Calculated properties

With HSE06, we obtain for Y2ScN3 [Immm] a computed band gap of 1.02 eV.

With PBEsol+DMFT, we obtain for Co2NiCuAl4 [P4mm] a computed band gap of 0.00 eV.

With HSE06, we obtain for the (001) surface of Fr5HF4 [I4/m] (6.1 Å film) a computed band gap of 3.21 eV.

With PBEsol, we obtain for the (010) surface of NiV2Se4 [C2/m] (8.3 Å film) a computed band gap of 0.00 eV.

Calculations on a (010) slab of CdBiS2Cl [C2/m] (film thickness 7.9 Å) with HSE06 yield a computed band gap of 2.92 eV.

With LDA, we obtain for a (11-20) slab of Zr2TiN [P6_3/mmc] (film thickness 7.9 Å) a computed band gap of 0.00 eV.

With HISS, we obtain for a (100) slab of TaNb5W2 [I4/mmm] (film thickness 9.1 Å) a computed band gap of 0.00 eV.

With HSE06, we obtain for a (101) slab of Rh3Si [I4/mcm] (film thickness 6.5 Å) a computed band gap of 0.00 eV.

With r2SCAN, we obtain for a (100) slab of CoGe2 [C2/m] (film thickness 7.2 Å) a computed band gap of 0.00 eV. When bulk CoGe2 (phase not stated) is measured, the band gap is 0 eV (metallic, no gap).

Calculations on a (110) slab of Y4ScSe4 [I4/m] (film thickness 12.3 Å) with HSE06 yield a computed band gap of 0.00 eV.

Calculations on CsAuO [I4/mmm] with r²SCAN+D3(BJ)-ATM yield a computed band gap of 1.62 eV.

With HSE06, we obtain for a (10-10) slab of InGa3Al2N6 [P31m] (film thickness 4.8 Å) a computed band gap of 2.54 eV.